A surface Mg atom (bonded to 5 O, and to Cl of the adsorbate; 0.1 Å above the adsorbate-free surface's top heavy atom; one of 3 alike) beside intact adsorbed BCl3 on clean (100) surface of MgO (θ = 0.71 nm⁻²) was studied in HSE06 ΔSCF on r2SCAN+rVV10 geometries (remark: its lab check passed, but had no case like this; its calibration, in a metal, may not carry over; a bond of the surface opens), where its binding energy E_b of the magnesium 2p3/2 level with respect to the vacuum level of the surface without adsorbates (calibrated to one measured line) equals 54.12 eV.